Simulation summary

formula	symmetry	system	method	remark	gallium-69 contact hyperfine constant [MHz]	Ga-69 dipolar hyperfine constant A<sub>dip</sub> (A∥ = A<sub>iso</sub> + 2A_dip) [MHz]
wurtzite gallium nitride	-	W in an interstitial position, charge +3, spin 1/2, about Cs symmetry, nucleus: Ga with 4 N at 1.90 to 1.97 Å, 2.95 Å from the atom with the most spin, mean of 2 alike	DD-PBE0 on HSE06 geometries	the isotropic part lacks core polarization	115	4.32
beta-Ga2O3	C2/m	vacancy of Ga, charge -1, spin 1, on the Ga site with 4 O at a mean 1.84 Å, about C2h symmetry, nucleus: Ga with 4 O at 1.82 to 1.88 Å, 3.24 Å from the atom with the most spin, mean of 4 alike	DFT-HSE06	the isotropic part lacks core polarization	-1.53	0.20
InGaZnO4	P2/m	N on O's site next to Sn on Ga's site, Ga and Zn ordered in rows, charge +1, spin 1/2, on the O site with 2 Ga and 2 Zn at a mean 2.03 Å, about C1 symmetry, nucleus: Ga with 4 O at 1.86 to 2.23 Å and 1 N at 1.92 Å, 1.92 Å from the atom with the most spin	r²SCAN on HSE06 geometries	the isotropic part lacks core polarization; in a test radical the isotropic part was over 25% off the all-electron value	-101	-1.58